First-principles data

- CdSiN$_{2}$ in P$\bar{6}$m2, lattice fixed to that of ZnSiN$_{2}$: DFT (LDA) density of states within about 0.2 eV of the Fermi energy 0.353 states/eV per atom, Fermi velocity averaged over the Fermi surface 5.524 10⁵ m/s
- cubic perovskite CsHgCl$_{3}$: PBE+D3 Voigt–Reuss–Hill shear modulus 12.85 GPa, VRH Young's modulus 34.12 GPa, elastic stiffness c11 51.10 GPa, elastic stiffness c12 23.96 GPa, elastic stiffness c44 12.39 GPa, Poisson's ratio (Voigt–Reuss–Hill average) 0.328
- Fe$_{4}$Ni in Fmmm, (001) plane strained biaxially by +2%, remaining dimensions unchanged: DFT-PBEsol density of states within about 0.2 eV of the Fermi energy 1.086 states/eV per atom, spin polarization near the Fermi level 0.49 %, largest local magnetic moment (spin contribution) 2.436 μ_B, E$_{strained}$ − E$_{unstrained}$ 11.60 meV atom⁻¹, mean in-plane normal stress in the tension-positive convention 8.086 GPa
- rhombohedral LaAlO$_{3}$ in R$\bar{3}$c, +0.8% [1$\bar{1}$00] uniaxial strain: DFT-PBE E$_{strained}$ − E$_{unstrained}$ 0.528 meV atom⁻¹, σ$_{uniaxial}$ (tensile > 0) 2.204 GPa
- Ge2SiN4 in Cc, -4.5% biaxial strain in the (010) plane: SevenNet-0 (machine-learned potential) volume per atom 10.3 Å³/atom
- Y$_{2}$Mg$_{3}$Ag$_{5}$ in Amm2: SCAN density of states within about 0.2 eV of the Fermi energy 0.609 states/eV per atom
- Cu$_{6}$SnMoS$_{8}$ in Pm, (001) in-plane biaxial strain of -1%: PET-MAD-S 1.6 (machine-learned potential) E$_{strained}$ − E$_{unstrained}$ 1.355 meV atom⁻¹, mean in-plane normal stress in the tension-positive convention -1.159 GPa
- InGaAsBi in Pmm2, (100) in-plane biaxial strain of +1.2%: DFT (LDA) density of states within about 0.2 eV of the Fermi energy 0.147 states/eV per atom
- Ba$_{2}$CdHgSe$_{4}$ in Pmn2$_{1}$: TPSS calculated energy band gap 1.13 eV
- NaCd$_{2}$ in Fd$\bar{3}$m: DFT-PBE (remark: without LO-TO splitting) highest optical phonon frequency at Γ 160 cm⁻¹
- WVS4 in P-6m2: DFT-PBE (remark: doubtful: it includes the strain energy of another functional's geometry) E$_{form}$ -0.88 eV/atom
- hexagonal diamond (C): PET-OMAD-S (machine-learned potential) min. optical phonon freq. at Γ (imag. as negative) 497.4 cm⁻¹
- anatase-type ZrO2 in I41/amd, -0.75% uniaxial strain along [001]: DFT-PBEsol low-frequency dielectric constant 15.7; vs measured: unstrained ZrO2 (phase not stated): static permittivity = 25 (approximate value)
- CrTiHfN$_{3}$ in P3m1: DFT-PBEsol density of states within about 0.4 eV of the Fermi energy 0.339 states/eV per atom, largest local magnetic moment (spin contribution) 2.058 μ_B
- Si$_{2}$CGe in Pmn2$_{1}$: DFT-PBEsol density of states within about 0.2 eV of the Fermi energy 0.133 states/eV per atom
- Sc$_{3}$Al$_{2}$B$_{3}$N$_{8}$ in Pmm2: rev-vdW-DF2 density of states within about 0.4 eV of the Fermi energy 0.069 states/eV per atom
- SnPbSeTe in P21/m: DFT-HSE06 (remark: doubtful: the step to a band edge, which was taken from another method's bands, may not hold here) calculated energy band gap 0.31 eV
- PbGeCSe in R3m, at 2 GPa: DFT (LDA) m$_{h}$* (harmonic average over directions) 0.401 m_0
- SnSi$_{3}$Ge$_{4}$ in Amm2: GFN1-xTB (tight binding) volume per atom 24.1 Å³/atom
- GaSbSTe$_{2}$ in R3m: DFT (LDA) calculated energy band gap 0.00 eV
- Si$_{2}$GeSn in R3m, -1% [11$\bar{2}$0] uniaxial strain: GFN1-xTB (tight binding) E$_{strained}$ − E$_{unstrained}$ 0.739 meV atom⁻¹, σ$_{uniaxial}$ (tensile > 0) -0.905 GPa
- VSe$_{2}$, two-dimensional (2D) nanosheet, uniaxial strain of -3% parallel to the shortest primitive vector: DFT-PBE E$_{vac}$ − E$_{F}$ 4.95 eV
- LaI$_{3}$ in P6$_{3}$/m: PBE0 calculated direct band gap 3.829 eV
- Co$_{2}$GeS$_{2}$Se in P2$_{1}$, (010) plane strained biaxially by +2.4%, remaining dimensions unchanged: DFT-PBEsol nearest-neighbor distance averaged over all atoms 2.279 Å, minimum first-shell distance around Se 2.372 Å, maximum first-shell bond length around selenium 2.421 Å